Calculated properties

[RPBE against the same structure] LaNiIn in P-62m, compare: structure: energy in RPBE above the lower structure in its try's report = 16 meV per atom